DFT results

With rMS-RPBEl, we obtain for tetragonal Ge₂NiRuSr [I4̄m2, #119] a density of states within about 0.2 eV of the Fermi level of 0.331 states/eV per atom.

With DFT-LDA, we obtain for hexagonal Cu₂NiSn₂ [P6̄m2, #187] (+2.4% shear, axes [11̄00] and [0001]) a density of states within about 0.2 eV of the Fermi level of 0.262 states/eV per atom, an energy relative to the unstrained cell of 1.569 meV/atom and a shear stress of 1.289 GPa.

With HSE06 hybrid DFT, we obtain for hexagonal BPt₂ [P6₃/mmc, #194] a density of states within about 0.2 eV of the Fermi level of 0.487 states/eV per atom.

With r²SCAN+rVV10, we obtain for tetragonal CoCu₈ [I4/mmm, #139] a density of states within about 0.2 eV of the Fermi level of 0.335 states/eV per atom, a spin polarisation near the Fermi level of -9.41 % and a largest spin moment on one atom of 1.849 μB.

With PBEsol+SOC, we obtain for WAl5 [R32] (+3.6% uniaxial strain along [1-100], other dimensions held) a density of states within about 0.2 eV of the Fermi level of 0.265 states/eV per atom.

With DFT-LDA, we obtain for tetragonal AuInPd₂ [P4/mmm, #123] a density of states within about 0.2 eV of the Fermi level of 0.192 states/eV per atom and a mean Fermi velocity of 6.066 10⁵ m/s.

Calculations on orthorhombic B₂InMn₂ [Cmmm, #65] with AM05 yield a density of states within about 0.2 eV of the Fermi level of 0.750 states/eV per atom.

Calculations on Al2GeSi [Cm] with DFT-LDA yield a density of states within about 0.2 eV of the Fermi level of 0.423 states/eV per atom.

Calculations on cubic AlMgPdZr [F4̄3m, #216] (using the MgZrPdZn cell parameters) with HSE06 hybrid DFT yield a density of states within about 0.2 eV of the Fermi level of 0.361 states/eV per atom and a mean Fermi velocity of 6.327 10⁵ m/s.

With r2SCAN meta-GGA, we obtain for tetragonal FeMnRu₄Ta₂ [I4/mmm, #139] a density of states within about 0.2 eV of the Fermi level of 0.498 states/eV per atom, a spin polarisation near the Fermi level of 50.68 % and a largest spin moment on one atom of 3.795 μB.

Calculations on Pd4NiAu [P4/mmm] with HSE06 hybrid DFT yield a density of states within about 0.2 eV of the Fermi level of 0.381 states/eV per atom, a spin polarisation near the Fermi level of -30.09 % and a largest spin moment on one atom of 1.421 μB.

Calculations on orthorhombic CuPPtSe₂ [Cmc2₁, #36] with GGA-PBEsol yield a density of states within about 0.2 eV of the Fermi level of 0.128 states/eV per atom.

Calculations on WC-type TaC [P-6m2] (+2.25% shear strain between [11-20] and [1-100]) with WC yield a density of states within about 0.2 eV of the Fermi level of 0.829 states/eV per atom and a mean Fermi velocity of 3.671 10⁵ m/s.

With HSE06 hybrid DFT, we obtain for orthorhombic PdPtRhY [Pmmm, #47] (using the ScRhPtPd cell parameters) a density of states within about 0.2 eV of the Fermi level of 0.753 states/eV per atom and a mean Fermi velocity of 4.523 10⁵ m/s.

Calculations on orthorhombic CoITe [Pmmn, #59] with rVV10 yield a density of states within about 0.2 eV of the Fermi level of 0.530 states/eV per atom.

With N12, we obtain for MoRh6Ga [P4/mmm] a density of states within about 0.2 eV of the Fermi level of 0.683 states/eV per atom.

With SG4, we obtain for Hf2TiSe4Te2 [P3m1] (+6.75% shear strain between [11-20] and [0001]) a density of states within about 0.2 eV of the Fermi level of 0.260 states/eV per atom.

Calculations on tetragonal Ag₂GeMgTe₄ [I4̄2m, #121] (using the K₂MgGeTe₄ cell parameters) with SCAN yield a density of states within about 0.2 eV of the Fermi level of 0.057 states/eV per atom.

Calculations on monoclinic N₃NbTiV [Cm, #8] with GGA-PBEsol yield a density of states within about 0.2 eV of the Fermi level of 0.569 states/eV per atom, a shear modulus (Hill average) of 205.6 GPa, a Young's modulus (Hill average) of 507.3 GPa, a Drude plasma energy (mean over directions) of 3.015 eV, a resistivity times mean free path, ρλ (mean over directions) of 14.09 10⁻¹⁶ Ω m² and a Poisson's ratio (Hill average) of 0.234.

Calculations on tetragonal AlMoV₄ [P4/mmm, #123] (at 4 GPa) with LAK yield a density of states within about 0.2 eV of the Fermi level of 0.756 states/eV per atom.

With r2SCAN meta-GGA, we obtain for B20 GaPd a density of states within about 0.2 eV of the Fermi level of 0.260 states/eV per atom.

Calculations on orthorhombic ordered In₀.₅Al₀.₅S [I2₁2₁2₁, #24] with HSE06 hybrid DFT yield a density of states within about 0.2 eV of the Fermi level of 0.050 states/eV per atom.

With MN12-L, we obtain for L12 AgPt₃ (remark: doubtful) a density of states within about 0.2 eV of the Fermi level of 0.863 states/eV per atom.

With GGA-PBEsol, we obtain for Co2Ga3 [P-3m1] a density of states within about 0.2 eV of the Fermi level of 0.824 states/eV per atom, a shear modulus (Hill average) of 75.34 GPa, a Young's modulus (Hill average) of 194.8 GPa, an elastic constant C11 of 256.6 GPa, an elastic constant C12 of 116.0 GPa and an elastic constant C13 of 84.21 GPa.